Relaxed structures from a DFT study of interstitial H in amorphous In-Ta oxide (In:Ta = 5:1)

They can include metastable forms and reference structures, such as a clean host or a free molecule. Learned potentials proposed many of the starting structures, and made any amorphous part.

A periodic cell (In50O100Ta10), relaxed in r2SCAN:
160
Lattice="12.7856 0 0 0 12.7856 0 0 0 12.7856" pbc="T T T"
O 7.649 8.501 0.064
O 12.453 6.536 0.166
O 10.985 8.709 0.161
O 7.152 11.818 0.171
Ta 4.117 8.739 0.277
In 0.375 8.598 0.364
Ta 10.583 6.599 0.618
O 9.13 1.789 0.676
O 2.908 10.233 0.695
In 11.009 2.958 0.782
In 9.276 9.703 0.755
O 10.269 4.853 0.908
O 12.294 1.378 1.011
Ta 4.89 5.824 1.006
O 1.587 12.472 1.017
O 2.875 2.381 1.146
In 12.134 12.128 1.119
O 10.066 11.661 1.197
In 4.821 1.686 1.345
O 5.548 9.502 1.292
O 4.498 12.419 1.639
O 3.914 7.364 1.661
O 6.72 2.759 1.756
O 9.335 7.582 1.815
O 1.322 4.938 1.934
O 6.526 6.174 1.961
In 6.379 11.424 2.078
O 1.001 8.017 2.288
In 7.22 8.08 2.252
Ta 2.798 11.597 2.294
O 4.276 4.72 2.469
O 8.049 10.071 2.53
O 11.566 6.641 2.604
In 8.597 2.16 2.731
O 10.455 3.056 2.862
In 2.552 3.34 2.948
Ta 0.657 6.237 3.053
O 8.077 0.206 3.235
O 1.43 10.539 3.195
O 11.899 11.871 3.216
In 9.684 11.564 3.323
O 4.536 2.288 3.365
O 3.977 10.257 3.387
O 2.48 0.258 3.496
In 5.942 3.992 3.463
O 0.674 2.616 3.637
In 10.171 7.628 3.788
In 2.449 8.731 3.771
In 0.289 0.677 4.042
O 2.332 6.648 4.018
O 5.686 11.937 4.02
O 8.126 7.23 4.21
O 10.511 9.68 4.159
O 7.664 3.294 4.259
In 11.613 3.324 4.555
O 0.003 5.359 4.629
In 4.137 0.769 4.727
In 12.573 10.403 4.7
O 11.136 1.151 4.824
O 5.678 5.865 4.838
O 2.839 3.915 4.92
O 6.142 8.808 5.016
Ta 4.932 10.411 5.179
In 7.317 0.119 5.282
O 0.83 8.677 5.346
In 3.692 5.687 5.437
O 9.106 11.713 5.38
O 3.665 8.902 5.574
O 0.779 12.203 5.644
Ta 6.874 7.182 5.681
O 10.935 7.424 5.726
O 5.779 1.462 5.78
O 3.631 11.641 5.892
O 10.206 4.099 6.068
In 8.215 3.397 6.207
In 0.15 6.78 6.238
In 9.484 9.833 6.193
O 6.387 11.201 6.216
O 2.887 1.353 6.42
O 12.626 2.778 6.377
In 10.504 0.175 6.477
In 1.822 3.149 6.495
O 8.651 1.345 6.615
O 7.806 5.491 6.57
O 11.373 10.803 6.574
O 8.451 8.07 6.739
In 9.823 6.099 6.841
O 2.247 6.392 6.805
In 2.41 8.595 7.145
Ta 2.077 12.364 7.1
O 4.433 4.397 7.224
O 5.915 7.104 7.473
In 5.185 2.124 7.613
O 1.682 10.532 7.578
O 11.928 5.633 7.696
In 11.45 3.545 7.842
O 7.007 3.184 7.964
O 0.489 8.085 8.143
O 8.582 10.429 8.096
In 12.45 10.034 8.182
In 6.692 11.241 8.243
In 6.262 5.121 8.287
O 4.98 9.912 8.266
O 0.923 0.423 8.39
O 6.582 0.551 8.525
O 10.497 0.634 8.522
O 1.757 3.765 8.466
O 3.524 12.558 8.466
In 2.992 5.451 8.64
In 8.433 1.631 8.825
O 9.556 3.57 8.828
O 9.683 6.58 8.894
O 3.262 7.695 8.919
In 8.754 8.496 8.889
O 10.79 8.969 9.176
In 5.262 8.095 9.252
In 11.824 7.009 9.425
O 12.159 2.435 9.53
O 4.561 2.215 9.587
O 12.103 11.357 9.725
In 2.608 1.198 9.815
O 4.748 5.407 9.812
In 3.986 10.941 9.808
Ta 11.963 0.508 9.88
O 7.604 5.441 9.972
O 7.122 8.338 10.179
In 0.566 3.939 10.298
Ta 9.482 4.921 10.259
O 11.429 5.119 10.312
O 2.115 10.191 10.337
O 6.139 11.414 10.296
O 1.527 5.863 10.39
In 1.858 8.102 10.382
In 5.789 0.674 10.63
O 7.869 1.282 10.9
O 12.662 8.335 10.906
O 0.859 0.547 11.1
O 2.37 2.878 11.057
In 11.193 9.946 11.077
In 4.4 3.789 11.171
O 3.631 12.602 11.174
O 10.858 0.425 11.34
O 4.678 9.371 11.271
O 9.21 10.614 11.539
O 9.146 3.728 11.599
In 7.229 6.668 11.712
In 6.853 10.067 11.692
O 9.451 6.498 11.759
In 1.858 11.511 11.905
O 5.471 2.128 12.155
In 8.986 12.748 12.294
O 0.155 3.717 12.407
O 6.207 4.796 12.438
O 5.251 7.209 12.355
O 2.29 7.82 12.424
In 7.465 2.973 12.54
O 3.496 4.999 12.648
In 1.49 5.524 12.61
O 12.758 10.643 12.556
In 1.276 1.923 12.777

A periodic cell (HIn50O100Ta10, charge +1), relaxed in r2SCAN:
161
Lattice="12.7856 0 0 0 12.7856 0 0 0 12.7856" pbc="T T T"
In 1.316 1.932 0.03
Ta 4.05 8.764 0.103
O 12.406 6.546 0.162
O 7.692 8.495 0.153
O 10.983 8.743 0.228
O 7.13 12.021 0.182
In 0.388 8.619 0.356
O 2.762 10.178 0.627
O 9.15 1.842 0.711
Ta 10.573 6.621 0.653
O 5.456 9.847 0.705
In 11.017 2.989 0.793
Ta 4.81 5.842 0.908
In 9.31 9.763 0.933
O 1.617 12.501 0.934
O 10.248 4.878 0.981
In 12.096 12.187 1.007
O 12.355 1.438 1.144
O 2.91 2.412 1.236
O 10.033 11.745 1.329
In 4.873 1.735 1.354
O 3.984 7.469 1.623
O 4.48 12.463 1.606
O 6.737 2.882 1.762
O 1.28 4.915 1.917
O 6.575 6.189 1.904
O 9.389 7.629 1.902
In 6.317 11.438 2.049
O 1.057 7.961 2.245
Ta 2.807 11.568 2.21
In 7.323 8.025 2.341
O 4.417 4.684 2.432
O 7.85 10.024 2.525
In 8.552 2.203 2.749
O 11.6 6.656 2.656
O 10.434 3.057 2.897
In 2.558 3.437 2.969
Ta 0.678 6.223 3.075
O 12.085 11.79 3.089
O 1.572 10.461 3.193
O 8.109 0.272 3.317
In 6.361 4.619 3.272
O 4.129 10.211 3.259
O 2.455 0.228 3.412
O 4.601 2.104 3.433
In 9.944 11.941 3.504
In 2.602 8.633 3.632
O 0.732 2.624 3.839
In 0.322 0.641 3.94
H 5.383 2.365 3.949
In 10.227 7.678 3.851
O 2.412 6.546 3.961
O 5.678 11.967 4.025
O 8.164 7.14 4.249
O 10.538 9.753 4.175
O 7.528 3.31 4.281
In 11.577 3.31 4.562
O 11.032 0.89 4.671
O 0.039 5.292 4.652
In 12.647 10.326 4.67
In 4.007 0.607 4.814
O 5.696 6 4.831
O 2.942 3.814 4.945
O 6.235 8.863 5.052
Ta 4.94 10.406 5.148
O 0.869 8.557 5.25
In 7.286 0.12 5.316
In 3.741 5.619 5.451
O 3.715 8.835 5.479
O 9.083 11.731 5.462
O 0.723 12.131 5.54
O 5.662 1.421 5.811
Ta 6.912 7.259 5.765
O 10.951 7.419 5.772
O 3.561 11.54 5.863
O 10.169 4.097 6.051
In 8.174 3.416 6.218
In 9.519 9.865 6.228
O 6.327 11.235 6.243
O 2.635 1.253 6.316
In 0.138 6.732 6.255
O 12.445 2.586 6.384
In 1.648 3.088 6.35
In 10.521 0.177 6.537
O 8.639 1.378 6.619
O 7.791 5.496 6.616
O 11.393 10.797 6.628
O 2.225 6.308 6.75
O 8.496 8.084 6.755
In 9.819 6.088 6.861
In 2.39 8.541 7.022
Ta 1.894 12.325 7.085
O 4.497 4.429 7.229
O 5.953 7.142 7.516
O 1.64 10.455 7.49
In 5.212 2.142 7.654
O 11.911 5.569 7.708
In 11.381 3.51 7.857
O 7.009 3.185 8.004
O 0.448 8.049 8.114
O 8.556 10.411 8.133
O 4.928 9.918 8.22
O 0.633 0.245 8.297
In 6.273 5.142 8.333
In 12.448 10.017 8.256
In 6.665 11.197 8.275
O 1.762 3.645 8.382
O 3.351 12.614 8.431
O 6.561 0.505 8.589
O 10.42 0.638 8.582
In 2.957 5.397 8.593
In 8.399 1.625 8.848
O 3.209 7.646 8.805
O 9.52 3.577 8.862
O 9.669 6.569 8.911
In 8.727 8.484 8.929
O 10.759 8.94 9.233
In 5.195 8.112 9.264
In 11.836 6.989 9.441
O 12.137 2.412 9.521
O 4.592 2.201 9.619
In 3.885 10.944 9.711
In 2.655 1.239 9.84
O 4.699 5.399 9.812
O 11.993 11.334 9.785
Ta 11.931 0.48 9.891
O 7.591 5.465 10.025
O 7.077 8.392 10.222
O 1.955 10.263 10.199
In 0.567 3.897 10.259
Ta 9.484 4.932 10.281
O 11.421 5.107 10.333
O 1.491 5.818 10.327
In 1.884 8.139 10.322
O 6.053 11.3 10.352
In 5.809 0.59 10.719
O 7.869 1.303 10.929
O 12.677 8.332 10.907
O 0.878 0.594 11.036
O 4.278 9.135 11.005
O 2.396 2.899 11.094
In 11.136 9.899 11.126
O 3.635 12.57 11.138
In 4.419 3.797 11.164
O 10.925 0.413 11.458
O 9.152 3.758 11.643
In 7.259 6.739 11.727
O 9.188 10.644 11.678
O 9.468 6.518 11.789
In 6.944 10.136 11.812
In 1.803 11.514 11.833
O 5.472 2.136 12.166
O 5.282 7.238 12.33
In 9.007 0.015 12.359
O 0.146 3.693 12.388
O 6.14 4.816 12.449
O 2.225 7.736 12.375
In 7.468 2.983 12.53
O 12.723 10.658 12.532
In 1.409 5.548 12.555
O 3.43 5.029 12.655

A periodic cell (HIn50O100Ta10, charge +1), relaxed in HSE06:
161
Lattice="12.7856 0 0 0 12.7856 0 0 0 12.7856" pbc="T T T"
In 1.308 1.961 0.005
O 12.418 6.565 0.149
O 7.721 8.485 0.117
Ta 4.047 8.729 0.097
O 10.969 8.738 0.213
O 7.119 12.016 0.181
In 0.371 8.62 0.343
Ta 10.586 6.62 0.629
O 2.797 10.178 0.647
O 9.129 1.857 0.731
O 5.462 9.814 0.686
Ta 4.838 5.793 0.843
In 10.994 2.965 0.857
O 10.316 4.87 0.946
In 9.322 9.773 0.938
O 12.318 1.425 1.01
O 1.604 12.471 0.976
In 12.147 12.172 1.088
O 2.883 2.392 1.248
In 4.85 1.755 1.379
O 10.07 11.746 1.361
O 4 7.416 1.552
O 4.469 12.477 1.634
O 6.718 2.876 1.755
O 1.302 4.965 1.898
O 6.56 6.177 1.905
O 9.389 7.604 1.879
In 6.266 11.376 2.011
O 1.036 8.013 2.241
Ta 2.8 11.563 2.232
In 7.335 7.997 2.285
O 4.416 4.654 2.378
O 7.826 9.996 2.474
O 11.593 6.693 2.615
In 8.506 2.245 2.761
O 10.401 3.053 2.933
In 2.506 3.453 2.948
Ta 0.666 6.264 3.035
O 1.54 10.499 3.216
O 12.095 11.851 3.162
In 6.307 4.653 3.297
O 4.102 10.201 3.279
O 2.46 0.217 3.446
O 8.163 0.323 3.365
O 4.618 2.109 3.461
In 9.971 12.005 3.525
O 0.658 2.611 3.682
In 2.53 8.692 3.693
In 10.211 7.682 3.825
H 5.42 2.369 3.938
O 2.385 6.615 3.942
O 5.721 11.9 4.008
In 0.358 0.661 4.082
O 8.14 7.197 4.232
O 10.541 9.748 4.175
O 7.465 3.33 4.289
In 11.602 3.341 4.554
O 0.015 5.337 4.59
In 12.614 10.358 4.708
In 4.026 0.602 4.796
O 11.059 0.894 4.754
O 5.669 6.056 4.817
O 2.865 3.888 4.906
O 6.218 8.873 5.144
Ta 4.951 10.392 5.157
In 7.294 0.077 5.301
O 0.833 8.609 5.272
In 3.679 5.701 5.425
O 3.682 8.87 5.51
O 9.079 11.703 5.453
O 0.736 12.134 5.643
O 10.929 7.36 5.724
O 5.673 1.351 5.825
Ta 6.918 7.239 5.775
O 3.566 11.551 5.854
O 10.151 4.045 6.06
In 8.141 3.381 6.22
In 0.103 6.736 6.232
In 9.519 9.836 6.197
O 2.655 1.263 6.287
O 12.541 2.697 6.347
O 6.282 11.268 6.28
In 1.751 3.126 6.43
In 10.454 0.154 6.559
O 8.603 1.354 6.644
O 7.785 5.471 6.574
O 11.374 10.779 6.633
O 2.144 6.388 6.729
O 8.531 8.059 6.732
In 9.813 6.05 6.844
In 2.342 8.556 7.035
Ta 2.011 12.314 7.1
O 4.4 4.72 7.169
O 1.648 10.477 7.546
O 6.038 7.154 7.558
O 11.889 5.572 7.684
In 5.33 1.745 7.76
In 11.401 3.507 7.837
O 6.928 3.136 7.974
O 0.404 8.074 8.114
O 8.56 10.368 8.1
In 6.2 5.092 8.297
O 4.946 9.909 8.252
In 12.421 10.02 8.259
In 6.686 11.126 8.298
O 0.915 0.341 8.431
O 1.766 3.735 8.398
O 3.555 12.604 8.369
O 10.468 0.661 8.561
In 2.945 5.474 8.579
O 6.703 0.409 8.669
O 9.524 3.561 8.85
O 3.207 7.67 8.808
In 8.454 1.638 8.895
O 9.682 6.562 8.885
In 8.729 8.45 8.898
In 5.209 8.109 9.258
O 10.74 8.95 9.266
In 11.828 6.993 9.437
O 12.169 2.419 9.496
O 4.607 2.083 9.631
In 3.9 10.919 9.736
In 2.617 1.148 9.806
O 4.68 5.3 9.81
O 12.003 11.369 9.761
Ta 11.95 0.506 9.932
O 7.591 5.481 9.966
In 0.582 3.915 10.247
O 7.096 8.407 10.201
O 1.975 10.267 10.236
Ta 9.469 4.935 10.262
O 11.408 5.107 10.304
O 1.48 5.851 10.324
In 1.878 8.155 10.325
O 6.046 11.279 10.383
In 5.829 0.54 10.812
O 12.675 8.354 10.896
O 7.857 1.31 10.966
O 2.39 2.823 11.033
O 4.279 9.096 11
O 0.836 0.567 11.115
In 4.372 3.716 11.12
In 11.137 9.921 11.125
O 3.595 12.534 11.127
O 10.845 0.472 11.382
O 9.093 3.773 11.61
In 7.268 6.738 11.68
O 9.21 10.678 11.713
O 9.469 6.499 11.775
In 6.966 10.118 11.816
In 1.802 11.5 11.871
O 5.446 2.125 12.186
O 5.303 7.218 12.294
In 9.005 0.026 12.402
O 0.215 3.739 12.36
O 6.17 4.811 12.433
O 2.215 7.754 12.37
In 7.447 2.984 12.534
In 1.427 5.567 12.534
O 3.437 4.995 12.607
O 12.71 10.663 12.556

A periodic cell (HIn50O100Ta10, charge +1), relaxed in r2SCAN:
161
Lattice="12.7856 0 0 0 12.7856 0 0 0 12.7856" pbc="T T T"
In 1.292 1.892 0.02
Ta 4.032 8.784 0.03
O 12.413 6.531 0.118
O 7.671 8.481 0.155
O 10.974 8.743 0.221
O 7.113 12.047 0.165
In 0.376 8.616 0.334
O 5.423 9.916 0.536
Ta 10.585 6.614 0.644
O 2.726 10.161 0.61
O 9.183 1.864 0.731
In 11.05 2.978 0.866
Ta 4.9 5.876 0.93
O 1.612 12.471 0.93
O 10.265 4.875 0.965
In 9.287 9.733 0.951
In 12.116 12.143 1.029
O 2.88 2.43 1.141
O 12.367 1.39 1.23
O 10.05 11.716 1.339
In 4.84 1.734 1.375
O 4.004 7.569 1.625
O 4.473 12.463 1.559
O 6.733 2.826 1.751
O 9.386 7.606 1.901
O 1.264 4.943 1.961
O 6.497 6.102 2.039
In 6.261 11.367 2.003
O 1.078 7.958 2.204
Ta 2.819 11.577 2.201
O 4.253 4.801 2.397
In 7.328 7.92 2.382
O 7.787 9.961 2.504
O 11.617 6.694 2.637
In 8.558 2.239 2.761
O 10.456 3.079 2.92
In 2.6 3.429 2.918
Ta 0.678 6.252 3.121
O 12.143 11.737 3.102
O 4.266 10.232 3.151
O 1.684 10.423 3.24
O 8.209 0.293 3.336
O 2.484 0.244 3.378
O 4.574 2.364 3.352
In 5.972 4.175 3.409
In 2.794 8.587 3.404
In 9.993 11.934 3.519
In 0.343 0.633 3.9
O 0.763 2.627 3.921
In 10.235 7.674 3.854
O 2.398 6.61 3.989
O 5.726 12.025 3.981
O 10.565 9.742 4.183
O 7.625 3.378 4.272
O 8.191 7.169 4.296
In 4.177 0.789 4.639
In 11.527 3.305 4.608
O 11.072 0.874 4.657
O 0.001 5.293 4.667
In 12.703 10.312 4.683
O 5.679 5.932 4.841
O 2.939 3.93 4.885
O 6.194 8.819 5.056
Ta 4.98 10.431 5.089
In 7.355 0.098 5.288
O 0.789 8.532 5.299
O 3.679 8.906 5.369
In 3.697 5.709 5.49
O 9.13 11.7 5.476
O 0.751 12.169 5.558
O 5.775 1.413 5.827
Ta 6.876 7.199 5.752
O 10.901 7.401 5.802
O 3.63 11.603 5.765
O 2.713 1.263 6.125
In 1.585 3.01 6.062
O 10.122 4.076 6.105
In 8.089 3.369 6.244
In 9.57 9.82 6.236
O 6.367 11.218 6.211
In 0.076 6.735 6.286
O 12.414 2.583 6.418
In 10.541 0.174 6.532
O 11.436 10.807 6.641
O 8.671 1.359 6.655
O 7.739 5.453 6.661
O 2.129 6.349 6.769
O 8.471 8.067 6.78
In 9.753 6.069 6.869
In 2.357 8.563 6.912
Ta 2.071 12.355 6.961
O 4.375 4.668 7.255
O 1.738 10.506 7.447
O 5.952 7.142 7.52
In 5.285 1.656 7.766
O 11.938 5.545 7.761
H 3.158 3.454 7.853
In 11.336 3.502 7.88
O 6.906 3.097 8.018
O 2.209 3.391 8.13
O 8.612 10.41 8.14
O 0.465 8.098 8.164
O 4.936 9.928 8.17
In 6.186 5.074 8.332
In 12.528 10.07 8.263
In 6.702 11.116 8.261
O 3.647 12.728 8.258
O 0.987 0.333 8.372
O 10.526 0.746 8.551
In 2.918 5.557 8.633
O 6.711 0.386 8.669
O 3.197 7.72 8.751
In 8.434 1.64 8.892
O 9.5 3.574 8.908
O 9.692 6.572 8.915
In 8.739 8.472 8.919
In 5.197 8.134 9.224
O 10.774 8.962 9.238
O 12.298 2.459 9.465
In 11.84 7.006 9.451
O 4.594 2.15 9.648
In 3.865 10.988 9.612
In 2.57 1.27 9.695
O 11.994 11.404 9.755
Ta 11.961 0.523 9.922
O 4.661 5.382 9.855
O 7.562 5.503 9.991
O 1.907 10.343 10.114
O 1.449 5.787 10.25
O 7.074 8.428 10.207
Ta 9.433 4.964 10.302
In 1.883 8.229 10.275
O 5.999 11.275 10.348
O 11.381 5.132 10.389
In 0.424 3.964 10.467
In 5.798 0.547 10.819
O 12.688 8.36 10.914
O 4.168 9.121 10.917
O 7.854 1.317 10.972
O 2.296 2.919 11.003
O 3.555 12.59 11.033
O 0.832 0.6 11.1
In 11.126 9.914 11.113
In 4.336 3.762 11.164
O 10.882 0.521 11.41
O 9.084 3.792 11.648
In 7.241 6.76 11.706
O 9.194 10.669 11.694
O 9.453 6.534 11.789
In 6.981 10.143 11.779
In 1.808 11.523 11.81
O 5.435 2.155 12.183
O 5.259 7.268 12.308
O 2.214 7.722 12.325
In 9.004 0.04 12.404
O 0.119 3.68 12.528
O 6.172 4.859 12.48
O 12.713 10.666 12.493
In 7.44 2.992 12.551
O 3.467 5.046 12.644
In 1.487 5.607 12.644

A periodic cell (HIn50O100Ta10, charge +1), relaxed in HSE06:
161
Lattice="12.7856 0 0 0 12.7856 0 0 0 12.7856" pbc="T T T"
Ta 4.035 8.772 0.009
O 12.427 6.542 0.118
O 7.691 8.485 0.133
O 10.969 8.741 0.225
O 7.148 12.013 0.202
In 0.376 8.61 0.319
O 5.428 9.898 0.515
Ta 10.6 6.619 0.642
O 2.753 10.162 0.6
O 9.171 1.881 0.737
In 11.044 2.975 0.891
Ta 4.913 5.862 0.904
O 1.606 12.452 0.946
O 10.315 4.877 0.962
In 9.291 9.749 0.952
O 12.336 1.384 1.114
O 2.856 2.404 1.147
In 12.141 12.131 1.072
In 4.818 1.729 1.379
O 10.074 11.717 1.373
O 4.002 7.561 1.592
O 4.47 12.46 1.567
O 6.717 2.817 1.752
O 9.393 7.59 1.896
O 1.28 4.961 1.96
In 6.23 11.321 1.991
O 6.465 6.117 2.059
O 1.089 7.961 2.183
Ta 2.817 11.561 2.198
In 7.345 7.905 2.346
O 4.261 4.777 2.367
O 7.771 9.935 2.479
O 11.625 6.723 2.627
In 8.54 2.269 2.762
O 10.459 3.054 2.942
In 2.591 3.427 2.908
Ta 0.681 6.267 3.104
O 12.159 11.767 3.138
O 4.277 10.223 3.152
O 1.689 10.4 3.223
O 2.489 0.205 3.392
O 8.255 0.346 3.384
O 4.553 2.35 3.355
In 5.949 4.176 3.406
In 2.819 8.585 3.374
In 10.021 11.985 3.539
In 10.228 7.676 3.847
O 0.765 2.597 3.912
In 0.388 0.606 4.013
O 2.388 6.64 3.99
O 5.739 12.002 3.974
O 10.571 9.734 4.195
O 7.596 3.394 4.274
O 8.17 7.206 4.285
In 4.17 0.771 4.635
In 11.548 3.302 4.612
O 0.005 5.303 4.637
O 11.112 0.862 4.726
In 12.69 10.292 4.681
O 2.919 3.957 4.865
O 5.663 5.952 4.853
O 6.174 8.821 5.131
Ta 4.982 10.429 5.095
In 7.344 0.098 5.282
O 0.75 8.535 5.339
O 3.655 8.926 5.363
In 3.678 5.726 5.484
O 9.118 11.699 5.463
O 0.764 12.088 5.592
O 5.748 1.388 5.834
Ta 6.882 7.19 5.753
O 10.899 7.331 5.762
O 3.64 11.595 5.776
O 2.666 1.225 6.085
In 1.621 3.01 6.069
O 10.12 4.059 6.114
In 8.095 3.371 6.235
In 9.539 9.828 6.218
O 6.355 11.237 6.218
In 0.068 6.714 6.277
O 12.45 2.665 6.418
In 10.493 0.151 6.555
O 7.747 5.456 6.638
O 8.646 1.359 6.662
O 11.391 10.798 6.656
O 2.117 6.365 6.771
O 8.498 8.065 6.765
In 9.755 6.057 6.869
In 2.33 8.567 6.9
Ta 2.095 12.326 6.984
O 4.373 4.724 7.241
O 1.727 10.494 7.488
O 5.998 7.141 7.553
In 5.321 1.644 7.774
H 3.213 3.511 7.816
O 11.925 5.555 7.761
In 11.338 3.514 7.884
O 6.905 3.113 8.002
O 2.272 3.404 8.097
O 8.587 10.396 8.121
O 0.445 8.104 8.184
O 4.947 9.964 8.195
In 12.488 10.06 8.249
In 6.178 5.079 8.333
In 6.703 11.135 8.263
O 3.656 12.712 8.256
O 1.018 0.341 8.372
O 10.52 0.75 8.545
In 2.92 5.572 8.632
O 6.74 0.395 8.678
O 3.2 7.728 8.749
In 8.443 1.659 8.907
O 9.507 3.574 8.923
O 9.684 6.572 8.908
In 8.732 8.469 8.899
In 5.207 8.168 9.198
O 10.751 8.964 9.265
In 11.82 7.015 9.45
O 12.297 2.459 9.46
O 4.604 2.114 9.642
In 2.573 1.247 9.687
In 3.882 10.99 9.65
O 11.999 11.403 9.747
O 4.647 5.304 9.846
Ta 11.953 0.521 9.923
O 7.562 5.524 9.986
O 1.457 5.76 10.243
O 7.082 8.447 10.194
O 1.944 10.341 10.159
Ta 9.425 4.976 10.309
In 1.867 8.242 10.253
O 11.372 5.141 10.379
O 6.012 11.305 10.366
In 0.408 3.965 10.465
In 5.8 0.569 10.812
O 12.682 8.362 10.91
O 4.207 9.11 10.907
O 7.839 1.323 10.987
O 2.285 2.888 10.976
O 3.541 12.594 11.033
O 0.811 0.589 11.104
In 11.13 9.922 11.121
In 4.294 3.727 11.154
O 10.836 0.527 11.359
O 9.041 3.811 11.639
In 7.248 6.783 11.688
O 9.217 10.685 11.719
O 9.459 6.524 11.796
In 6.994 10.155 11.78
In 1.799 11.53 11.822
O 5.417 2.163 12.189
O 5.267 7.256 12.298
O 2.215 7.733 12.293
In 9.006 0.049 12.428
O 0.153 3.713 12.52
O 6.197 4.877 12.501
O 12.711 10.663 12.514
In 7.422 2.995 12.557
O 3.467 5.035 12.631
In 1.494 5.61 12.632
In 1.281 1.907 12.782

A periodic cell (HIn50O100Ta10, charge +1), relaxed in r2SCAN:
161
Lattice="12.7856 0 0 0 12.7856 0 0 0 12.7856" pbc="T T T"
In 1.288 1.893 0.038
Ta 4.003 8.773 0.007
O 12.361 6.534 0.106
O 7.652 8.454 0.147
O 10.941 8.736 0.207
O 7.096 12.015 0.163
In 0.346 8.608 0.325
O 5.417 9.881 0.532
Ta 10.539 6.61 0.62
O 2.736 10.175 0.61
O 9.177 1.885 0.724
In 11.062 3.005 0.833
O 10.202 4.866 0.925
In 9.273 9.74 0.948
O 1.6 12.486 0.931
Ta 4.845 5.889 0.964
In 12.094 12.163 1.018
O 2.949 2.487 1.094
O 12.351 1.41 1.181
O 10.034 11.719 1.349
In 4.869 1.679 1.479
O 4.01 7.584 1.622
O 4.461 12.433 1.559
O 6.733 2.815 1.789
O 1.224 4.923 1.933
O 9.367 7.605 1.885
O 6.498 6.084 1.998
In 6.228 11.316 1.994
O 1.037 7.982 2.209
Ta 2.795 11.591 2.201
In 7.309 7.91 2.347
O 4.232 4.819 2.452
O 7.773 9.944 2.493
O 11.587 6.675 2.6
In 8.598 2.272 2.772
O 10.502 3.092 2.907
In 2.577 3.418 2.952
Ta 0.656 6.247 3.075
O 12.15 11.787 3.1
O 4.234 10.233 3.164
O 1.654 10.45 3.24
O 8.235 0.33 3.348
O 2.497 0.268 3.385
O 4.546 2.388 3.408
In 5.99 4.192 3.408
In 2.73 8.619 3.454
In 10.009 11.965 3.53
O 0.75 2.643 3.828
In 10.245 7.704 3.819
In 0.343 0.671 3.939
O 2.384 6.615 3.942
O 5.731 12.021 3.965
O 10.578 9.769 4.153
O 7.642 3.401 4.275
O 8.198 7.188 4.262
In 11.603 3.354 4.586
O 12.767 5.344 4.644
In 4.147 0.803 4.686
O 11.074 0.875 4.692
In 12.697 10.343 4.684
O 5.692 5.97 4.819
O 2.863 3.946 4.948
O 6.206 8.848 5.046
Ta 4.971 10.449 5.088
In 7.358 0.105 5.274
O 0.831 8.589 5.308
In 3.693 5.739 5.438
O 3.691 8.913 5.389
O 9.131 11.695 5.481
O 0.771 12.191 5.571
Ta 6.903 7.232 5.713
O 3.619 11.637 5.749
O 5.773 1.401 5.833
O 10.918 7.459 5.767
O 10.157 4.09 6.077
O 2.745 1.32 6.237
In 8.136 3.366 6.241
In 9.601 9.818 6.226
O 6.356 11.241 6.204
In 0.091 6.787 6.251
O 12.463 2.615 6.395
In 1.672 3.104 6.352
In 10.527 0.169 6.554
O 7.772 5.463 6.606
O 11.463 10.795 6.64
O 8.669 1.359 6.657
O 2.128 6.402 6.72
O 8.505 8.071 6.74
In 9.79 6.09 6.826
In 2.401 8.565 6.959
Ta 2.068 12.366 6.983
O 4.412 4.83 7.242
O 6.041 7.194 7.534
O 1.765 10.514 7.468
O 11.894 5.614 7.712
In 5.264 1.635 7.769
In 11.371 3.535 7.86
O 6.878 3.104 7.985
O 4.885 9.957 8.11
O 8.594 10.396 8.121
In 6.28 5.124 8.228
O 0.521 8.098 8.198
In 6.695 11.127 8.242
In 12.554 10.06 8.276
O 3.65 12.678 8.276
O 0.989 0.352 8.387
O 1.725 3.663 8.382
O 10.457 0.639 8.59
In 2.831 5.456 8.558
O 6.714 0.386 8.666
O 9.473 3.585 8.841
O 3.272 7.582 8.806
In 8.434 1.636 8.893
O 9.639 6.557 8.888
In 8.727 8.464 8.891
In 5.228 8.22 9.176
O 10.77 8.937 9.203
H 4.534 3.871 9.343
O 12.118 2.413 9.521
In 11.822 6.994 9.45
In 3.834 10.961 9.62
In 2.577 1.193 9.736
O 4.579 2.074 9.67
O 4.549 4.737 9.813
O 11.99 11.373 9.762
Ta 11.913 0.499 9.964
O 7.49 5.516 9.974
O 1.89 10.275 10.123
O 7.075 8.439 10.201
In 0.533 3.897 10.275
Ta 9.423 4.962 10.252
O 11.365 5.087 10.318
O 1.437 5.83 10.314
In 1.863 8.149 10.264
O 5.993 11.24 10.318
In 5.818 0.498 10.81
O 12.656 8.347 10.913
O 4.197 9.129 10.903
O 7.853 1.297 10.973
O 0.804 0.563 11.104
O 2.304 2.812 11.07
In 11.103 9.897 11.098
O 3.535 12.528 11.06
O 10.867 0.448 11.472
In 4.234 3.565 11.564
O 9 3.805 11.587
O 9.428 6.529 11.746
In 7.217 6.754 11.693
O 9.173 10.65 11.693
In 6.969 10.123 11.771
In 1.774 11.485 11.812
O 5.465 1.999 12.268
O 5.22 7.218 12.263
O 2.196 7.75 12.335
In 8.981 0.031 12.427
O 0.122 3.681 12.407
O 6.042 4.755 12.513
O 12.69 10.656 12.511
In 7.428 2.968 12.572
In 1.378 5.558 12.577
O 3.38 5.107 12.698
